DFT results

HfO2 (amorphous, 6.7 surface F per nm²), reaction MoCl5 → MoCl4* + Cl* at a full inhibitor layer of butanethiol (bound by BuSH + F* → C4H9S* + HF; 4.2 per nm²), less one molecule per cell,, 1.19 nm² cell by r2SCAN+rVV10 (remark: one patch of a glass that a learned potential made; the slab has a lower form) -> Bader charge of the reacting Hf atom at the transition state 2.63 e, Bader charge of the reacting F atom at the transition state -0.75 e, Bader charge of the reacting Mo atom at the transition state 2.04 e, Bader charge of the reacting Cl atom at the transition state -0.58 e
clean (100)-oriented TiN surface, reaction Mo(CO)6 → Mo(CO)5* + CO* at a full inhibitor layer of acetylacetone (enol) (bound by Hacac → C5H7O2* + ½ H2; 3.4 per nm²), 1.78 nm² cell, gas at 10 Pa by transition-state theory on r2SCAN+rVV10 (remark: not checked against measurements; its electronic state is in doubt; with estimated vibrations) -> Arrhenius activation energy of the reaction from the adsorbed state (250 °C) 1.53 eV, log10 of the prefactor of the reaction from the adsorbed state in s⁻¹ (250 °C) 10.6, log10 of the rate constant of the reaction from the adsorbed state in s⁻¹ (250 °C) -4.1, log10 of the forward rate per site in s⁻¹, ignoring the reverse reaction (250 °C) -13.8
amorphous SiO2 surface with an OH density of 4.1 nm⁻², dicarbonyl(methylcyclopentadienyl)(nitrosyl)molybdenum adsorbed on a full inhibitor layer of (dimethylamino)trimethylsilane (bound by SiMe3(NMe2) + H* → SiC3H9* + C2H7N; 2.8 per nm²), 1.45 nm² cell by ωB97M-V//r2SCAN+rVV10 (remark: not checked against measurements; one patch of a glass that a learned potential made; the slab has a lower form) -> molecular adsorption energy (negative if bound) -0.67 eV
clean W(110), reaction [C4H9S]* + Hf(OiPr)4 → OiPr* + [C4H9S]Hf(OiPr)3 (Hf(OiPr)4 = tetraisopropoxohafnium) at a full inhibitor layer of butanethiol (bound by BuSH → C4H9S* + ½ H2; 6.1 per nm²), less one molecule per cell,, 1.48 nm² cell, gas at 10 Pa by transition-state theory on rev-vdW-DF2//r2SCAN+rVV10 (remark: not checked against measurements; from a constrained structure, not a true saddle; the final products' energy is unknown; the reference layer relaxed to a lower form; with estimated vibrations) -> log10 of the net rate per site in s⁻¹, ignoring competing reactions (150 °C) -81.8, log10 of the net rate per site in s⁻¹, ignoring competing reactions (250 °C) -67.2, log10 of the net rate per site in s⁻¹, ignoring competing reactions (350 °C) -57.3